Simulation summary

Calculations on P42/nmc-phase Hf0.5Zr0.5O2 whose cation sites are 3.12% Ca and whose O sites are 1.56% vacant, the vacancies compensating the dopant (0% biaxial strain relative to the polar phase's (001) plane, lowest-energy orientation for this phase, one Zr16Hf15CaO63 SQS cell) with PBEsol (remark: the same calculation in r2SCAN+rVV10 missed its lab check; functionals disagree widely) yield an average low-frequency dielectric constant at constant strain of 70.5, an out-of-plane static permittivity at fixed strain, fourfold axis in plane of 93.7, a smallest principal value of ε_r^S (static) of 20.2, an intermediate principal static κ at fixed strain of 92.0 and a highest principal component of the static clamped-strain permittivity of 99.2.
With transition-state theory on rev-vdW-DF2//r2SCAN+rVV10, we obtain for the reaction CH3S* → CH3* + S* at a full inhibitor layer of methanethiol (bound by MeSH → CH3S* + ½ H2; 6.2 per nm²) on TiN (100), bare (1.78 nm² supercell) (remark: r2SCAN+rVV10 missed its lab check on layers' densities and losses) a forward activation energy from the Arrhenius equation at 250 °C of 1.74 eV, a lg(k_forward/s⁻¹) at 250 °C of -4.3 and a log10 of the gross forward rate per site in s⁻¹ at 250 °C, not corrected for the reverse reaction of -4.3.
Calculations on a top Si atom (originally bonded to 3 N and 1 F) carrying 1 OCH3 (the surface has 1 F fewer) on β-Si3N4(0001) with 6.0 F and 6.0 NH per nm² (1.50 nm² cell) with r2SCAN+rVV10 yield a Si Bader charge of 3.25 e, a total Bader charge on the ligands of -0.84 e, a Δz of the Si atom (positive outward) of 0.04 angstrom, a minimum Si-surface bond length of 1.70 angstrom and a CN of Si to the surface (remaining bonds, excluding ligands) of 3.
Calculations on an interstitial F atom (F_{i}) in zinc-blende Si0.5Ge0.5 in No. 216 (ordered alloy, ground-state structure in each charge state) with r²SCAN (remark: not checked against measurements) yield a relaxation volume in charge state -1 with the Fermi level at the valence band maximum of 6.4 Å³, a relaxation volume of the defect with charge -1, electron chemical potential at the CBM of 9.2 Å³, a biaxial strain coefficient of the formation energy ((001) plane, tensile strain positive) in charge state -1, Fermi energy at the valence-band maximum of -44 meV/%, a strain derivative of the defect formation energy for uniaxial stress along [110] (tensile strain positive), charge state -1, E_F at the VBM, minimum over defect orientations of -30 meV/% and a max. dE_f/dε over orientations (uniaxial stress ∥ [110], tensile ε > 0, q = -1, E_F = E_VBM) of -12 meV/%.
With LAK on r2SCAN geometries, we obtain for a Ga atom (bonded to 4 O; 2.42 Å from the defect) at interstitial H (charge -1; as a hydroxyl; nearest metals Ga at 2.4 Å, Ga at 2.5 Å, In at 2.6 Å, Ga at 2.7 Å and In at 2.9 Å) in amorphous multicomponent oxide with In, Ga and Zn cations in a mole ratio of 1:4:1 (remark: such values missed their lab check; a learned potential made the glass; metals trap two of the electrons, and in HSE06 such forms are almost never as stable as charge +1; includes a lasting rearrangement of the glass) a ⁷¹Ga NMR quadrupolar coupling parameter C_Q of 11.3 MHz.
Calculations on the gas-phase reaction Sr(iPr-amd)2 → Sr(iPr-amd) + iPr-amd (iPr-amd: N,N'-diisopropylacetamidinato) with PBE0-D3(BJ) yield an initial-state Sr-N bond length for the ligand that is lost of 2.482 angstrom, a cumulative Wiberg-Mayer bond order of the leaving ligand to the remaining fragment of 0.35, an atoms-in-molecules (AIM) charge on the leaving ligand in the reactant of -0.81 e and a ΔE_elec for dissociation into unrelaxed fragments of 420 kJ mol⁻¹.
Calculations on a vacuum-separated ZrO2 (111) slab containing 2 cation planes and constructed from the non-centrosymmetric orthorhombic structure (space group Pca2_1) (c-axis polarization, 4 H2O added to each side of the slab, in-plane cell area 46 Å²) with one-shot HSE06 on r2SCAN+rVV10 orbitals and geometries (remark: not checked against measurements; some molecules are loosely bound and turn easily; sensitive to the arrangement of H) yield a shift in bulk-based ionization potential from the bare-slab value (averaged over both surfaces) of -1.32 eV.
With r²SCAN, we obtain for interstitial N in bixbyite In2O3 in Ia-3 (charge 0, C1 symmetry, local vibrational mode: the 2nd highest of 3, an asymmetric In-N-In stretch) (remark: its lab check passed, but had no case like this; may lie within the host's longitudinal optical band) an ω_harm of 642 cm-1.
With PBEsol on HSE06 geometries, we obtain for the model's 3 Zn atoms bonded to five O in the amorphous In3GaZn2O8 in a stack of HfO2 on In3GaZn2O8 (both amorphous) (remark: atoms' shifts narrowly missed their lab check; one small model of the interface) a mean Zn 2p chemical shift (initial state) from the average binding energy in the bulk-like region of the amorphous In3GaZn2O8 of -0.24 eV, a minimum initial-state Zn 2p core-level shift relative to the mean line inside the amorphous In3GaZn2O8 of -0.28 eV and a max initial-state ΔE_B(Zn 2p) relative to the average E_B inside the amorphous In3GaZn2O8 of -0.20 eV.
With optB88-vdW//r2SCAN+rVV10, we obtain for tetrakis(dimethylamido)hafnium adsorbed on a full inhibitor layer of 1,2,4-triazole (bound by triazole + OH* → C2H2N3* + H2O; 4.2 per nm²), less one molecule per cell, on a-HfO2 slab with 6.7 surface OH per nm² (1.19 nm² supercell) (remark: not checked against measurements; one patch of a glass that a learned potential made) a non-dissociative adsorption energy (negative if bound) of -1.36 eV.
With PBEsol + a Boltzmann size-effect model, we obtain for Ru2Si in Pnma (averaged over orientations, single crystal with fully diffuse surfaces) (remark: not checked against measurements; its bulk resistivity comes from a calculation that missed its lab check) an electrical resistivity at T = 295 K for a square cross-section interconnect line with 5 nm width of 64.9 μΩ cm, an electrical resistivity at T = 295 K for a square cross-section interconnect line with 10 nm width of 51.2 μΩ cm, an electrical resistivity at T = 295 K for a square cross-section interconnect line with 20 nm width of 44.6 μΩ cm and an electrical resistivity at T = 295 K for a square cross-section interconnect line with 50 nm width of 40.8 μΩ cm.
With rev-vdW-DF2, we obtain for the band of the Si-B stretch of B bonded to two Cl and Si (mixed with the symmetric B-Cl stretch of Cl bonded to B; one mode per cell) at the reacting site after the step Si-H* + BCl3 → Si-BCl2* + HCl on Si(100)-(2×1), with one H on each dimer atom (1.2 nm² cell) (remark: the product may have lower forms) a harmonic vibrational wavenumber ν̃ of 840 cm-1.